Computed values

Ti4B8H (Fmm2) (no spin) was studied in r²SCAN, where its enthalpy of formation equals -0.90 eV atom⁻¹.